Computed values

We ran MACE-MPA-0 (machine-learned potential) on C6Hf5Nb (C2/m, no. 12) ((001) plane strained biaxially by -1%) and found that its strain energy per atom is 4.843 meV per atom and its mean in-plane normal stress in the tension-positive convention is -6.355 GPa.